DFT results

AlN, aluminum-site vanadium, charge state 0, 2 unpaired spins
functional: HSE06
d_V–N (3 nearest N): 1.96 angstrom
harmonic vanadium–nitrogen stretch constant for the 3 closest nitrogen atoms: 10.0 eV/Å²
V–N distance (4th nearest N atom): 2.01 angstrom
k<sub>stretch</sub>(V–N) for the 4th nearest N: 7.6 eV/Å²